Computed values

Crystal  Space group  Functional  Result
high-BaSi$_{2}$O$_{5}$  -  DFT-r2SCAN  mean Bader basin volume (Ba) 25.5 Å³; mean Bader basin volume (Si) 2.8 Å³; mean Bader basin volume (O) 17.9 Å³
Ni$_{3}$N  #182  DFT-r2SCAN  bulk modulus 222 GPa